Simulation summary

DD-PBE0 on HSE06 geometries gives Ga on N's site in wurtzite GaN (space group P63mc) (charge +3, spin 1/2, about Cs symmetry, nucleus: N with 4 Ga at 1.85 to 1.97 Å, 3.49 Å from the atom with the most spin, mean of 2 alike) (remark: this charge is never the stable one) an isotropic ¹⁴N hyperfine coupling a of 6.36 MHz, an axial ¹⁴N hyperfine coupling b (A∥ = a + 2b) of 1.55 MHz, a quadrupole coupling eQVzz/h of ¹⁴N of 0.71 MHz and a net spin on the atom (in its Voronoi cell) of 0.031 electrons.

DFT-HSE06 predicts that O on N's site next to a vacancy of Si in Si2N2O (space group Cmc21) (charge -2, spin 1/2, about C1 symmetry, nucleus: N with 2 Si at 1.64 Å, 2.73 Å from the atom with the most spin) has an isotropic ¹⁴N hyperfine coupling a of 37.2 MHz, an axial ¹⁴N hyperfine coupling b (A∥ = a + 2b) of 9.07 MHz, a quadrupole coupling eQVzz/h of ¹⁴N of -1.40 MHz, a field-gradient asymmetry η of 0.52, a net spin on the atom (in its Voronoi cell) of 0.185 electrons and a net s spin on the atom (in its PAW sphere) of 0.015 electrons.

r2SCAN on HSE06 geometries gives a manganese-for-silicon substitution in beta-Si$_{3}$N$_{4}$ (space group P6$_{3}$/m) (charge +1, spin 1, about Cs symmetry, nucleus: N with 1 Mn at 1.77 Å and 2 Si at 1.77 Å, 1.77 Å from the atom with the most spin) (remark: in a test radical the isotropic part was over 25% off the all-electron value) an isotropic ¹⁴N hyperfine coupling a of -2.28 MHz and an axial ¹⁴N hyperfine coupling b (A∥ = a + 2b) of -1.32 MHz.

DD-PBE0 on HSE06 geometries gives a nitrogen self-interstitial in AlN (charge +2, spin 1/2, about C1 symmetry, nucleus: N with 1 N at 1.19 Å and 2 Al at 1.95 to 1.99 Å, part of the defect, 1.19 Å from the atom with the most spin) an isotropic ¹⁴N hyperfine coupling a of 0.50 MHz, an axial ¹⁴N hyperfine coupling b (A∥ = a + 2b) of 17.4 MHz, a quadrupole coupling eQVzz/h of ¹⁴N of 5.21 MHz and a net spin on the atom (in its Voronoi cell) of 0.265 electrons.